DFT results

compound; space group; case; theory; remark; result
orthorhombic Pd2K3H4; Cmcm; -; r2SCAN; -; "absorption of a small sphere in water (400 to 700 nm) 29 μm²/μm³; absorption of a small sphere in water (700 to 1350 nm) 8.4 μm²/μm³"
trigonal RuZnKCl6; P312; -; r2SCAN+rVV10; -; "energy above hull 31 meV/atom; cohesive energy 3.25 eV/atom; density 3.02 g/cm³"
tetragonal Pt2Co; I41/amd; -; r2SCAN; -; density 17.5 g/cm³
tetragonal Fe3Mn2Ge; I41/amd; -; r2SCAN; metallic, and in good metals electrons carry most of the heat; "bulk over shear modulus 2.08; longitudinal sound speed 5.34 km/s; transverse sound speed 2.89 km/s; mean sound speed 3.22 km/s; Debye temperature 415 K; minimum lattice thermal conductivity 1.2 W/(m K)"
YZnSi; P63/mmc; -; r2SCAN; -; "bulk over shear modulus 1.36; longitudinal sound speed 5.93 km/s; transverse sound speed 3.62 km/s; mean sound speed 3.99 km/s; Debye temperature 442 K; minimum lattice thermal conductivity 1.0 W/(m K)"
CsNa(NH2)2; P3221; -; r2SCAN shifted to the HSE06 gap; -; "onset of direct absorption at 1 per μm 3.52 eV; theoretical onset above band gap 0.21 eV; onset of direct absorption at 10 per μm 5.13 eV; direct absorption at 589 nm 0.00 per μm; efficiency of an ideal solar cell 0.5 μm thick by direct absorption 1.1 %"
monoclinic Zn11NiY; C2/m; -; r2SCAN; -; states at the Fermi level 0.37 per eV per atom
triclinic C14H14BrN; P-1; -; r2SCAN+rVV10; -; "electron density of states mass 3.3 m_e; effective density of conduction states at 300 K 1.5e+20 per cm³; distance to the next conduction band 0.30 eV; hole mass 3.9 m_e; hole density of states mass 7.9 m_e; effective density of valence states at 300 K 5.6e+20 per cm³"
MgWNi14; P4/mmm; -; r2SCAN; -; formation energy -0.01 eV per atom
monoclinic V3P4S12; C2; -; r2SCAN+rVV10; -; "mean Bader basin volume (V) 10.4 Å³; mean Bader basin volume (P) 10.9 Å³; mean Bader basin volume (S) 25.7 Å³"
La3AsO6; Cmc21; -; r2SCAN; -; distance to the next valence band 0.00 eV
rhombohedral ordered Ga0.5Al0.5F3; R-3; -; r2SCAN; -; "field gradient Vzz (Ga) -0.37 ×10²¹ V/m²; field gradient's asymmetry (Ga) 0.00; quadrupole coupling size (Ga) 1.54 MHz; highest NQR line (Ga) 0.768 MHz; field gradient Vzz (Al) -0.112 ×10²¹ V/m²; field gradient's asymmetry (Al) 0.00"
tetragonal GaIn4Pt; I41/amd; -; r2SCAN; -; mean interband ε2 from 800 to 2500 nm 34
rhombohedral PuPa3Rb4Se8; R-3m; -; r2SCAN+rVV10; -; magnetic moment 0.00 μB per atom
monoclinic NpAg2Li3S6; C2/m; 237Np Mössbauer spectrum; r2SCAN; -; isomer shift against NpAl2 (Np) -30 mm/s
tetragonal IrMoV2; P4/mmm; -; r2SCAN; -; magnetic moment 0.21 μB per atom
cubic MgBi2Se4; Fd-3m; -; r2SCAN + spin-orbit coupling; -; "valence spin splitting 0.00 meV; valence spin splitting coefficient α 0.00 eV Å; conduction spin splitting 0.00 meV; conduction spin splitting coefficient α 0.00 eV Å"
tetragonal ordered FeTe0.5Se0.5; P4mm; -; HSE06; -; theoretical least direct gap 1.05 eV
hexagonal ordered Sr0.5Ca0.5Pt4B; P6/mmm; -; r2SCAN; -; density 14.4 g/cm³
tetragonal NiMgY2; P4/mmm; -; r2SCAN; -; "permittivity at 633 nm (ε1) -1.7; permittivity at 633 nm (ε2) 15"
hexagonal SnMn; P6/mmm; -; r2SCAN; -; "electrons per atom (filled shells, Mn 3d) 5.7; band centre from the Fermi level (filled shells, Mn 3d) -2.74 eV; electrons per atom (filled shells, Sn 5s) 1.5; band centre from the Fermi level (filled shells, Sn 5s) -7.70 eV; electrons per atom (filled shells, Sn 5p) 2.9; band centre from the Fermi level (filled shells, Sn 5p) -3.13 eV"
C14H18CdO12S2; P-1; -; r2SCAN+rVV10; -; "elastic constant (C44) 9.1 GPa; elastic constant (C55) 10.2 GPa; elastic constant (C66) 6.6 GPa; elastic constant (C14) -5.0 GPa; elastic constant (C15) 8.0 GPa; elastic constant (C16) -0.3 GPa"
tetragonal Pd14MnMg; P4/mmm; -; r2SCAN; -; "resistivity times mean free path along worst axis 11.6 ×10⁻¹⁶ Ω m²; spin polarisation of current 4 %"
monoclinic Ga2Pd8Sc; C2/m; -; r2SCAN; -; "interband ε2 (0.5 eV) 76; interband ε2 (0.75 eV) 52; interband ε2 (1 eV) 39; interband ε2 (1.25 eV) 29; interband ε2 (1.5 eV) 24; interband ε2 (2 eV) 18"
monoclinic Au2ZnF12; C2/c; -; r2SCAN; -; bulk modulus 30 GPa
tetragonal SnNbHf; P4/nmm; -; r2SCAN; -; "colour CIELAB (L*) 77; colour CIELAB (a*) -1; colour CIELAB (b*) -1; colour CIELAB (C*) 2"
monoclinic MnCaBr4; C2/m; -; r2SCAN+U+rVV10 shifted to the HSE06 gap; -; "refractive index at long wavelengths 1.86; electronic permittivity 3.45; refractive index at 589 nm 1.90; birefringence at long wavelengths 0.038; birefringence at 589 nm 0.042; Abbe number 32"
tetragonal IrNiBaSi2; I-4m2; -; r2SCAN; -; "width of hyperbolic range 0.00 eV; mean interband ε2 from 800 to 2500 nm 28"
orthorhombic RhBaO2; Cmcm; -; r2SCAN; -; "states at the Fermi level per eV per atom of its element (Ba 5d) 0.027; states at the Fermi level per eV per atom of its element (Rh 4d) 0.55; states at the Fermi level per eV per atom of its element (O 2p) 0.14"
monoclinic Na3AlH2P2O9; C2/m; -; r2SCAN shifted to the HSE06 gap; -; "refractive index at long wavelengths 1.52; electronic permittivity 2.32; refractive index at 589 nm 1.53; birefringence at long wavelengths 0.021; birefringence at 589 nm 0.022; Abbe number 85"
orthorhombic CrLa2N4; Pnma; -; r2SCAN; -; r2SCAN gap without the coupling 1.74 eV
tetragonal ZnAu6Sc2; P42/mnm; -; r2SCAN; -; "wavelength (dip in reflectance) 410 nm; reflectance (dip in reflectance) 38 %"